DFT results

PBEsol predicts that a (100) slab of Ba3Al2Ge2 (space group Immm, #71) (8.6 Å film) has a WF of 2.73 eV. r2SCAN gives a (110) slab of Ag3Cu2 (space group P4mm, #99) (4.0 Å film) (remark: doubtful) a WF of 4.48 eV. PBEsol predicts that a (11-20) slab of RhPtCu2 (space group R3m, #160) (4.0 Å film) has a WF of 4.78 eV. r2SCAN gives Bi substituting for Sn in a sheet of SnTeS4 (1 in 12) a WF of 6.22 eV. r2SCAN gives a (11-20) slab of Cr2RhN (space group R3m, #160) (6.7 Å film) a WF of 4.02 eV. PBEsol predicts that a (010) slab of RuIrCo3 (space group Imm2, #44) (5.3 Å film) has a WF of 5.10 eV. r2SCAN gives the (010) surface of Sr2N2F (space group C2/c) (8.4 Å film) a WF of 2.06 eV. rMS-RPBEl gives a (100) film of Ta4W (about 7 Å thick ({210} on the underlying cubic axes), with Mo for the outermost Ta) a WF of 3.93 eV. HSE03+SOC gives a (100) slab of Y2Pt2Bi (space group P4/mbm, #127) (7.9 Å film) a WF of 3.41 eV. r2SCAN+rVV10 predicts that a (001) slab of perovskite calcium ruthenium trioxide (5.3 Å film) has a WF of 4.06 eV. optPBE-vdW predicts that a (110) slab of CoNi2Zn (space group P4/mmm, #123) (7.1 Å film) has a WF of 4.86 eV. r2SCAN predicts that a (100) slab of Ta4Ga2C (space group Pbam, #55) (7.2 Å film) has a WF of 4.40 eV. vdW-DF3-opt2 gives a (100) slab of Y2Cu2O5 (space group C2/m, #12) (11.5 Å film) a WF of 5.12 eV. optB88-vdW gives the (101) surface of Pd5Ag (space group P4/mmm) (10.7 Å film) a WF of 4.99 eV. r2SCAN predicts that a (010) slab of FePt3Ni4 (space group Immm, #71) (5.6 Å film) has a WF of 5.11 eV. MGGAC gives a (100) slab of ScFeC2 (space group P4/nmm, #129) (9.9 Å film) a WF of 3.68 eV. LDA gives a (001)-oriented film of RhPt2 (about 12 Å thick, with Pd for the outermost Pt) a WF of 5.32 eV. PBEsol gives a (11-20) slab of TiCrC (space group R3m, #160) (5.9 Å film) a WF of 3.36 eV. vdW-DF3-opt2 gives a (001) slab of Co4CuSe8 (space group F-43m, #216) (9.8 Å film) a WF of 5.50 eV. LDA predicts that a (101) slab of V6Ga2C (space group I4/mmm, #139) (8.8 Å film) has a WF of 4.57 eV. HSE06 predicts that an I substitutional on S (site 2 of 3) in a sheet of MoVS3Se (5.56% I) (remark: doubtful) has a WF of 5.96 eV. PBEsol predicts that a (110) slab of Hf2Zr2VN5 (space group C2/m, #12) (11.9 Å film) has a WF of 3.72 eV. HSE06 predicts that a (10-10) slab of Ti6In2O (space group P-3m1, #164) (20.3 Å film) has a WF of 4.13 eV. PBEsol gives a (010) slab of Ca2NiC2 (space group P-3m1, #164) (4.4 Å film) a WF of 2.96 eV.